DFT results

an As vacancy near the interface of Al2O3 on In0.5Ga0.5As(110), 7.1 Å into the In0.5Ga0.5As from interface 1, the upper (110) face of In0.5Ga0.5As against Al2O3, at a site bonded to 2 Ga + 2 In by HSE06 hybrid DFT (remark: one site in one model; one charge is only metastable; this method missed its lab check) => (+1/0) charge transition level above the VBM of In0.5Ga0.5As 0.74 eV, conduction band minimum of In0.5Ga0.5As minus the (+1/0) charge transition level -0.22 eV, Et − Ev (+1/0), a-Al2O3 4.77 eV, (+1/0) charge transition level below the CBM of amorphous Al2O3 0.66 eV, (+1/-1) charge transition level above the VBM of In0.5Ga0.5As 0.59 eV, conduction band minimum of In0.5Ga0.5As minus the (+1/-1) charge transition level -0.07 eV